{"compound": "zinc-blende GaAs", "space_group": "F-43m", "system": "Si on As's site next to a vacancy of As, charge +1, spin 1/2, about Cs symmetry", "method": "HSE06", "remark": "this charge is never the stable one", "spin population summed over all As atoms [electrons]": 0.24, "spin population summed over all Ga atoms [electrons]": 0.76, "spin population summed over all Si atoms [electrons]": 0.00}